Calculated properties

- YGaN2 (P3m1), +2.4% biaxial strain in the (0001) plane: PET-OMat-S (machine-learned potential) volume per atom 15.4 Å3/atom
- InGaTe2 (I222): PET-OMat-S (machine-learned potential) volume per atom 31.3 Å3/atom
- ZrNbPb₂O₆ (Fm3̄m, No. 225): DFT-PBE volume per atom 14.2 Å3/atom
- ordered Sn₀.₂₅Ge₀.₃₇₅Si₀.₃₇₅ (Cm, No. 8), ε_[100] = -0.5%, uniaxial: vdW-DF2 volume per atom 28.0 Å3/atom
- SnGeO₃ (C2/m, No. 12), +0.75% equibiaxial strain in (001): rev-vdW-DF2 volume per atom 13.9 Å3/atom
- ordered In₀.₅Ga₀.₅AlO₃ (R32, No. 155), ordered R32 structure with 0% unlike-atom pairs: SevenNet-0 (machine-learned potential) volume per atom 10.1 Å3/atom
- Co₂Pr₅Sb (I4/mcm, No. 140): DFT-PBE volume per atom 27.1 Å3/atom
- Pb₂SbAsTe₅ (P3m1, No. 156): rev-vdW-DF2 volume per atom 32.0 Å3/atom
- Ir₂Co₂Mg₂O₉ (P3̄c1, No. 165): PBE+U volume per atom 10.6 Å3/atom
- GaIn₂SbAs₂ (P3m1, No. 156): DFT-PBEsol volume per atom 28.4 Å3/atom
- Ti₃WSi₄ (Pm, No. 6), ε_[100] = +1%, uniaxial: DFT-PBEsol volume per atom 14.3 Å3/atom
- MoZrN₂ (P6̄m2, No. 187): SCAN volume per atom 11.0 Å3/atom